Computed values

| Crystal | Case | Theory | W–F Wiberg bond index (min) | max Wiberg BO for W–F bonds | Wiberg index of the tungsten–oxo bond |
|---|---|---|---|---|---|
| aqueous [WOF6]²⁻ | pentagonal bipyramidal, singlet | ωB97M-V/SMD//B3LYP-D4 with no outer waters | 0.46 | 0.56 | 1.75 |